Computed values

Task: estimate the one-shot HSE06 on r2SCAN+rVV10 orbitals and geometries result for a freestanding HfO2 membrane with (010) faces and 4 cation layers, derived from the centrosymmetric Pbcn polymorph (indexing cell: 4.9 × 5.7 × 5.2 Å, adsorbates: none) (remark: not checked against measurements).
Answer: surface energy σ (mean of both faces) 1.41 J m-2, energy difference E − Em (m: bulk monoclinic P21/c phase) 628.1 meV per cation and parent-crystal ΔE vs. bulk monoclinic (P21/c) 65.4 meV per cation

Q: What does one-shot HSE06 on r2SCAN+rVV10 orbitals and geometries give for a free-standing rock-salt (Fm-3m) MgO(110) slab with 10 cation layers (2×2 cell, with 1 × (3 O replaced by 2 N) on each face per 50 Å² cell) (remark: not checked against measurements)?
A: The surface energy σ (mean of both faces, relative to the crystal and free NH3 and H2O at 0 K) is 4.82 J m-2, the energy relative to the bulk rock salt (Fm-3m) phase and free NH3 and H2O at 0 K is 745.1 meV per cation, the net energy cost per swap of 3 O in the bare film for 2 N, supplied by NH3 with loss of H2O (negative if downhill) is 7.443 eV and the ionization energy shift with respect to the bare film (referenced to the bulk band edge, average of both faces) is -0.13 eV.

Task: estimate the one-shot HSE06 on r2SCAN+rVV10 orbitals and geometries result for a free-standing (111) slab of polar orthorhombic (Pca21) Hf0.5Zr0.5O2 with 2 cation layers (P ∥ c, alternating Hf/Zr planes, 1 × (OH⁻ on the P+ face, H⁺ on the P− face) adsorbed per 45 Å²) (remark: not checked against measurements).
Answer: surface energy σ (mean of both faces, relative to the crystal and free H2O at 0 K) 0.94 J m-2, E_rel w.r.t. monoclinic P21/c bulk and H2O(g) at 0 K 730.2 meV per cation, parent-crystal ΔE vs. bulk monoclinic (P21/c) 66.1 meV per cation and H2O uptake energy of the bare film, normalised to the number of charge pairs placed on its faces (negative if favourable) -1.422 eV

Q: What does LDA on r2SCAN+rVV10 geometries give for an unsupported 6-cation-layer ZrO2 (001) slab cleaved from the antipolar Pbca phase (indexed with a = 10.1 Å, b = 5.3 Å, c = 5.1 Å, clean slab biaxially strained by +1.5%) (remark: not checked against measurements)?
A: The surface energy σ (mean of both faces, relative to the equally strained crystal) is 1.83 J m-2, the energy difference ΔE relative to the undeformed monoclinic (P21/c) bulk crystal is 593.6 meV per cation, the bulk energy difference ΔE (equally strained parent crystal minus unstrained monoclinic P21/c) is 73.8 meV per cation and the magnitude of the vacuum potential step across the slab is 0.00 eV.

Q: What does r2SCAN+rVV10//rev-vdW-DF2 give for a (100)-oriented Mo5Si3 surface (I4/mcm, #140) (outer planes as cut: Si2/Mo2/Mo2Si2/Mo2 at depths of 0.0/0.9/1.6/2.4 Å, axes: 9.7 × 9.7 × 4.9 Å) (remark: not checked against measurements)?
A: The surface energy σ (at mid-range chemical potentials) is 2.63 J m-2.

Task: estimate the r2SCAN+rVV10 result for a free-standing (110) film of 4 cation layers cut from rutile (P42/mnm) TiO2 (2×1 cell, with 2 NH3 taken up on each face per 38 Å² cell) (remark: not checked against measurements).
Answer: surface energy σ (mean of both faces, relative to the crystal and free NH3 at 0 K) 0.04 J m-2

Task: estimate the LDA on rescaled PBEsol geometries result for a (401)-oriented Ir surface (Fm-3m, #225) (off-cut from (100), not reconstructed) (remark: not checked against measurements).
Answer: surface energy σ 3.65 J m-2

Q: What does RPBE//rev-vdW-DF2 give for a (10-11)-oriented Al5W surface (P6_322, #182) (outer planes as cut: Al/Al/Al/Al at depths of 0.0/0.3/0.6/1.0 Å, number 1 by rising energy of 3 such terminations, which differ deeper down) (remark: not checked against measurements)?
A: The surface energy σ (at mid-range chemical potentials) is 1.39 J m-2.

Q: What does LDA on r2SCAN+rVV10 geometries give for a freestanding Ga2O3 membrane with (100) faces and 6 cation layers, taken from the β polymorph (C2/m) (uncapped and unpassivated, modeled in a 2×1 cell, hkl referred to a 12.2 × 3.0 × 5.8 Å unit cell) (remark: not checked against measurements)?
A: The surface energy σ (mean of both faces) is 0.78 J m-2, the energy relative to the bulk β (C2/m) phase is 142.5 meV per cation and the magnitude of the vacuum potential step across the slab is 0.00 eV.

Task: estimate the r2SCAN+rVV10 on rescaled PBEsol geometries result for a (01-19)-oriented Ru surface (P6_3/mmc, #194) (off-cut from (0001), not reconstructed) (remark: not checked against measurements).
Answer: surface energy σ 3.46 J m-2

Q: What does r2SCAN+rVV10 on rescaled PBEsol geometries give for the (3 3 -2) surface of Si2W (C11b structure, unreconstructed, vicinal to (110), second lowest-energy edge termination in PBEsol at midway chemical potentials, whose least coordinated atom is Si with 5 neighbours, stoichiometric) (remark: not checked against measurements)?
A: The surface energy σ is 2.82 J m-2.

Task: estimate the PBEsol result for the (6 5 -1) surface of Ta (Im-3m, #229) (off-cut from (110), not reconstructed) (remark: not checked against measurements).
Answer: surface energy σ 2.75 J m-2

Task: estimate the r2SCAN on r2SCAN+rVV10 geometries result for a (001)-cut slab of θ-Al2O3 (C2/m) with 5 cationic layers and vacuum on both sides (indexing cell: 11.8 × 2.9 × 5.6 Å, adsorbates: none) (remark: not checked against measurements).
Answer: surface energy σ (mean of both faces) 2.12 J m-2, energy relative to the bulk α (corundum, R-3c) phase 507.5 meV per cation, energy of the crystal that it was cut from relative to the bulk α (corundum, R-3c) phase 54.6 meV per cation and magnitude of the vacuum potential step across the slab 0.34 eV